| Crystal | System | Functional | Remark | ⟨dNN⟩ around La [Å] | d_min(La–NN) [Å] | Longest La nearest-neighbor bond length [Å] | Shift of La away from its nominal lattice site [Å] | avg. NN bond length of the replaced host atom (undoped) [Å] |
|---|---|---|---|---|---|---|---|---|
| InGaZnO4 (R3m) with La on 6.25% of the Zn sites (7.7×10²⁰ cm⁻³) | crystal with Ga and Zn in separate layers, periodic array of neutral dopants, at the undoped r2SCAN lattice, site symmetry 3m | r²SCAN | not checked against measurements | 2.250 | 2.210 | 2.263 | 0.10 | 1.987 |